Calculated properties

disordered RuO2 on Ru(0001) with an OH density of 3.8 nm⁻² (ruthenium native-oxide model), reaction HfCp2Cl2 → Hf(C5H5)Cl2* + C5H5* (with further changes of bonds; HfCp2Cl2 = dichlorobis(cyclopentadienyl)hafnium), 1.57 nm² surface unit cell, gas-phase pressure of 10 Pa by transition-state theory on rev-vdW-DF2//r2SCAN+rVV10 (remark: this method missed its lab check on sticking probabilities; a lower path may exist; includes a rearrangement of the surface; its electronic state is in doubt; one patch of a glass that a learned potential made; other bonds change too; with estimated vibrations) -> log10 of the rate constant of the reaction from the adsorbed state in s⁻¹ (250 °C) 4.5
AlN(0001), with NH2 on three in four of the top Al atoms and NH3 on the rest, carrying the product of Ru(chd)(CO)3 → Ru(chd)(CO)2* + CO, reaction Ru(chd)(CO)2* + H2 → RuH(CO)2(chd·H)*, 1.00 nm² surface unit cell, gas-phase pressure of 10 Pa by transition-state theory on optB88-vdW//r2SCAN+rVV10 (remark: not checked against measurements; the polar slab has an unscreened field; the surface rearranged as it relaxed) -> log10 of the rate constant of the reaction from the adsorbed state in s⁻¹ (250 °C) 8.4